Calculated properties

Q: What does TASK on r2SCAN geometries give for InGaZnO4 (R3m) doped with lutetium to 7.7×10²⁰ atoms/cm³ (6.25% of the indium sites) (crystal with Ga and Zn in separate layers, periodic array of neutral dopants, at the undoped r2SCAN lattice, no spin-orbit coupling) (remark: not checked against measurements)?
A: The number of free carriers per dopant in the host's bands is 0.00.

Q: What does HSE06 hybrid DFT give for substitutional Co on the Zr site (CoZr) in m-ZrO2 (charge +2, spin 5/2, about C1 symmetry, nucleus: O with 1 Co at 1.73 Å and 2 Zr at 2.26 Å, 1.73 Å from the atom with the most spin) (remark: a lower, rearranged state exists; the ground state is unsure)?
A: The net p spin on the atom (in its PAW sphere) is 0.287 electrons.

Q: What does RPBE//rev-vdW-DF2 give for SiH2I2 on Si-terminated tetragonal WSi2(112) with 4.8 CH3 nm⁻² preadsorbed (1.24 nm² cell) (remark: the same calculation in rev-vdW-DF2 missed its lab check on clean surfaces)?
A: The adsorption energy (negative if bound) is 0.18 eV and the change in adsorption energy from the clean surface (positive if weaker) is -0.01 eV.

Q: What does r2SCAN molecular dynamics give for one impact of a neutral 5 eV F atom on amorphous SiO2 with fluorine, reconstructed (incident along the normal, on a line that passes 0.56 Å from F 1.4 Å below the top and 0.92 Å from Si 2.3 Å below the top, slab at 0 K, depths below the host's highest atom, negative above it) (remark: one trajectory, not a mean; a learned potential made the glass)?
A: The gain in potential energy (at 1.3 fs) is -0.03 eV, the gain in potential energy (at 10.1 fs) is -0.07 eV, the gain in potential energy (at 19 fs) is 0.91 eV, the gain in potential energy (at 23.7 fs) is 2.27 eV, the gain in potential energy (at 37.5 fs) is 0.82 eV and the gain in potential energy (at 58.8 fs) is 1.86 eV.

Q: What does ωB97M-V/SMD//B3LYP-D4 give for H3PO4-facilitated water attack on cluster-modeled SiGe (SiH2(OH)-GeH3) with Si-Ge bond rupture in an aqueous medium (3 further explicit waters, etchant at 1 mol/L, direct path with no adduct) (remark: this method missed its lab check)?
A: The electronic energy of the reactant complex relative to the separated reactants is -38.2 kJ/mol, the electronic energy of the first transition state relative to the separated reactants (Si-O forms, Si-Ge breaks and 2 H transfers) is 43.7 kJ/mol, the electronic energy of the intermediate relative to the separated reactants (with the bond broken and a new group on the center) is 12.0 kJ/mol, the electronic energy of the second transition state relative to the separated reactants (H transfer) is 18.5 kJ/mol and the electronic energy of the product complex relative to the separated reactants is -116.4 kJ/mol.

Q: What does RPBE give for P substituting for Al at the coincidence interface of Al3Sc(111) with Si-terminated 3C-SiC(111) (one solute atom per 1.16 nm², matched at 4:13 surface cells, rotated by 13.9°, SiC strained by 4.1% and 4.1%) (remark: the same calculation in r2SCAN missed its lab check; an idealized interface, with no sites tried inside the SiC; the conductor would break within itself first; includes a transfer of charge that parted faces wouldn't have)?
A: The Rice-Wang change in the work of separation per solute atom (negative if embrittling) (solute on the SiC fracture surface) is -0.17 eV.

Task: estimate the r2SCAN meta-GGA result for substitutional Ir on the C site (IrC) in C1 Ta2 [No. 164] (remark: not checked against measurements).
Answer: solution energy (against bulk Ir and diamond) 6.67 eV

Q: What does binary-encounter-Bethe (BEB) theory on G0W0 levels//ωB97X-D3(BJ) give for gaseous CrCp (name: (cyclopentadienyl)chromium) (remark: not checked against measurements)?
A: The total electron-impact ionization cross section at 8 eV is 0.329 Å², the total electron-impact ionization cross section at 10 eV is 1.42 Å², the total electron-impact ionization cross section at 12 eV is 2.57 Å², the total electron-impact ionization cross section at 15 eV is 4.78 Å², the total electron-impact ionization cross section at 20 eV is 8.35 Å² and the total electron-impact ionization cross section at 30 eV is 13.3 Å².

Task: estimate the r2SCAN+rVV10 result for a Cl atom (bonded to Si, and to Hf of the surface) of intact adsorbed Si2Cl6 on non-crystalline HfO2 carrying 6.7 OH per nm² of surface (coverage 0.84 per nm²) (remark: one small patch, and a learned potential made the glass; at best metastable, as a reacted form is lower).
Answer: bond length Cl-Si 2.38 Å, bond length Cl-Hf (to the surface) 2.67 Å and height above the adsorbate-free surface's top heavy atom -0.6 Å

Task: estimate the DFT-LDA result for rock-salt MgO with 1 Nb in place of Mg and 3 Li in place of Mg in a 16 f.u. cell (lowest arrangement found, stress-free, space group Fmm2, pseudocubic axes a ≤ b ≤ c) (remark: the same calculation in r2SCAN+rVV10 missed its lab check).
Answer: soft-mode frequency along a 302 cm-1, soft-mode frequency along b 232 cm-1, soft-mode frequency along c 232 cm-1, soft-mode share of the ionic permittivity along a 0.15, soft-mode share of the ionic permittivity along b 0.13 and soft-mode share of the ionic permittivity along c 0.13

Q: What does HISS give for a V_O–NH complex near the Al2O3/Si(001) interface (0.2 Å into the amorphous Al2O3 from interface 1, the upper (001) face of Si against Al2O3) (remark: one site in one model; one charge is only metastable; the passivant doesn't stay bonded at the defect; its rebonding leaves an atom further out short of a bond; the same calculation in HSE06 missed its lab check)?
A: The transition level above valence band of Si (0/-1) is 1.99 eV, the transition level above valence band of Si (0/-2) is 1.87 eV and the transition level above valence band of Si (-1/-2) is 1.75 eV.

Q: What does r2SCAN meta-GGA give for a Ga atom (bonded to 5 O; to 4 O without the defect; 3.87 Å from the defect) at an O vacancy holding one H (charge +1; as H on metal; the missing O was bonded to 3 Ga; nearest metals Ga at 1.6 Å, Ga at 2.8 Å, Ga at 3.0 Å, Ga at 3.1 Å and Ga at 3.3 Å) in amorphous Ga2O3 (remark: such values missed their lab check; a learned potential made the glass)?
A: The quadrupole coupling C_Q of ⁷¹Ga is 21.6 MHz and the field-gradient asymmetry η is 0.75.

Q: What does DFT (PBEsol) give for polar orthorhombic (Pca21) Hf0.5Zr0.5O2 with Ca on 3.12% of the cation sites and W on 3.12% of the cation sites (stress-free, one quasi-random Hf15Zr15CaWO64 cell, single domain, axis 1 the long one and 3 along the polarization as counted from fluorite) (remark: not checked against measurements)?
A: The piezoelectric constant d33 is -2.2 pm/V, the piezoelectric constant d31 is -3.9 pm/V, the piezoelectric constant d32 is -2.2 pm/V, the piezoelectric constant d15 is -3.4 pm/V, the piezoelectric constant d24 is 8.6 pm/V and the piezoelectric constant d33,f of a clamped film (along c) is -4.14 pm/V.

Q: What does RPBE ΔSCF on r2SCAN+rVV10 geometries give for a C atom (in C2H6Al; bonded to 3 H and Al; one of 2 alike) of the adsorbed product of the step AlMe3 → AlMe2* + Me* on clean (111) surface of copper (coverage 1.14 per nm²) (remark: not checked against measurements; the product may have lower forms)?
A: The core-level C 1s binding-energy shift (relative to C bonded to 3 H and Al in gaseous AlMe3, after adding the adsorbate-free surface's work function) is -1.69 eV.

Q: What does rev-vdW-DF2 give for HCOOH(a) → CHOH(a) + O(a) on the Ru(10-15) surface with a preadsorbed oxygen density of 8.9 atoms/nm² (1.35 nm² cell) (remark: this method missed its lab check on clean surfaces' barriers; the barrier may be too high, as the path starts above the reactants' lowest state; the layer rearranges into a higher form than its reference, and a lower one may exist; the search may have missed a lower arrangement of the layer)?
A: The activation barrier from the adsorbed reactant is 1.57 eV, the energy of the transition state relative to the gas-phase reactant is 0.60 eV and the energy of the transition state less that on the clean surface, both relative to the gas is 1.15 eV.

Task: estimate the transition-state theory with Eckart tunneling on ωB97M-V//ωB97X-D3(BJ) result for the gas-phase silylation Ni(acac)2 + SiH2Cl2 → Ni(SiHCl2)(acac) + Hacac (Hacac: acetylacetone (enol), acac: acetylacetonate) (remark: not checked against measurements; a ground state's spin is unsure; needs a change of spin, so may be far slower).
Answer: log10 of the rate constant in cm³ molecule⁻¹ s⁻¹ (100 °C, triplet path, high-pressure limit) -33.1, log10 of the rate constant in cm³ molecule⁻¹ s⁻¹ (200 °C, triplet path, high-pressure limit) -29.4, log10 of the rate constant in cm³ molecule⁻¹ s⁻¹ (300 °C, triplet path, high-pressure limit) -26.9 and log10 of the rate constant in cm³ molecule⁻¹ s⁻¹ (400 °C, triplet path, high-pressure limit) -25.1

Task: estimate the r2SCAN on r2SCAN+rVV10 geometries result for a Hf atom (bonded to 4 O, and to O of the surface) of intact adsorbed Hf(OMe)4 on amorphous Si2N2O with 1.7 NH2, 3.4 OH and 3.4 NH per nm² (coverage 0.85 per nm²) (remark: one small patch, and a learned potential made the glass; the surface is metastable, as it has a lower form).
Answer: Bader charge of Hf (ground state) 2.60 e, Bader charge of Hf (with the core hole, counting its charge) 2.74 e and adsorbate's gain of Bader electrons with the core hole (which overstates the charge transfer) 0.15

Task: estimate the PBEsol on HSE06 geometries result for the Sc-Y pair (ScHf–YZr) in ordered Hf0.5Zr0.5O2 [No. 7] (polar orthorhombic phase, Hf and Zr in alternate (001) planes, charge -1, spin 1/2, about C1 symmetry, nucleus: Sc with 7 O at 2.11 to 2.33 Å, part of the defect, 2.12 Å from the atom with the most spin) (remark: not checked against measurements; this charge is never the stable one).
Answer: quadrupole coupling eQVzz/h of ⁴⁵Sc -13.6 MHz

Q: What does harmonic transition-state theory on optB88-vdW//rev-vdW-DF2 give for the dissociation of adsorbed AlH3(N(CH3)3) into adsorbed AlH3 and adsorbed N(CH3)3 on Mo(110) with 5.3 Br nm⁻² preadsorbed (1.12 nm² cell) (remark: the same calculation in rev-vdW-DF2 missed its lab check on clean surfaces' barriers; the layer rearranges into a higher form than its reference, and a lower one may exist; only an estimate, as no saddle converged; may be too fast, as any rise to the separated fragments isn't counted)?
A: The log10 of the reaction probability per collision from the gas (300 °C, if the layer doesn't block it) is 0.0.

Task: estimate the PBEsol on HSE06 geometries result for vanadium (V, which isn't a vacancy) on Si's site next to interstitial H in 4H-SiC [P63mc] (4H polytype, charge +1, spin 1/2, on the quasi-cubic site of Si, about C1 symmetry, nucleus: C with 3 Si at 1.87 to 1.91 Å and 1 V at 1.89 Å, 1.89 Å from the atom with the most spin).
Answer: isotropic ¹³C hyperfine coupling a -11.1 MHz, axial ¹³C hyperfine coupling b (A∥ = a + 2b) -1.06 MHz and net spin on the atom (in its Voronoi cell) -0.019 electrons

Task: estimate the HSE06 hybrid DFT result for the C-H pair (C_B–H_i) in zinc-blende BN (charge -1, spin 1/2, about Cs symmetry, nucleus: N with 1 C at 1.44 Å and 3 B at 1.53 to 1.61 Å, 1.44 Å from the atom with the most spin, mean of 2 alike) (remark: this charge is never the stable one).
Answer: isotropic ¹⁴N hyperfine coupling a 9.13 MHz, axial ¹⁴N hyperfine coupling b (A∥ = a + 2b) 1.78 MHz, quadrupole coupling eQVzz/h of ¹⁴N 1.84 MHz, field-gradient asymmetry η 0.35, net spin on the atom (in its Voronoi cell) 0.029 electrons and net s spin on the atom (in its PAW sphere) 0.003 electrons

Q: What does r2SCAN+rVV10 on rev-vdW-DF2 geometries give for an ordered monolayer of the carboxylic acid C5H10O2 (R-COOH → RCOO* + ½ H2, R = butyl) on (111) face of bare aluminum (4.84 molecules per nm², 1 per cell) (remark: not checked against measurements)?
A: The work function of the uncoated surface is 4.21 eV.

Q: What does r2SCAN+rVV10 on rescaled rev-vdW-DF2 geometries give for Cl diffusing outward at the Ni-terminated δ-phase Ni2Si(100) surface (axes b < a < c, 1.9 Cl atoms/nm², from its most stable site 2.15 to 4.3 Å deep to that on the surface) (remark: not checked against measurements; a whole plane shifted sideways, so it may depend on the slab's size; metastable, as a structure with a displaced host atom lies over 1 eV lower; the saddle leads to a state with a displaced host atom; not the effective barrier, as the route passes a lower minimum that would trap the atom)?
A: The energy of the saddle point relative to the starting site (without zero-point energy) is 0.00 eV.

Q: What does r2SCAN+rVV10 give for the band of the skeletal bend at CH bonded to two C and Ru (mixed with the antisymmetric Ru-C stretch of CH bonded to two C and Ru; one mode per cell) at the reacting site after the step O-H* + Ru(EtCp)2 → O-Ru(EtCp)* + EtCpH on hydroxylated α-Al2O3(0001), with 15.3 bridging OH per nm² (1.4 nm² cell) (remark: the product may have lower forms)?
A: The share of the named motion in the band is 53 %.